Calculated properties

crystal  symmetry  method  bulk modulus B [GPa]
monoclinic Co2FeMgC  C2/m  DFT (r2SCAN)  141
trigonal CaSr7N3  P3m1  r2SCAN+rVV10  27
triclinic C11H9N5S  P-1  r2SCAN+rVV10  15
La2Pd3AgAl4  P-4m2  DFT (r2SCAN)  99
LaMoB3  P21/m  DFT (r2SCAN)  175
monoclinic MoY2O6  -  DFT (r2SCAN)  126
orthorhombic NiCoFeTa  Pmmm  DFT (r2SCAN)  226
MnCoNiSi  F-43m  DFT (r2SCAN)  193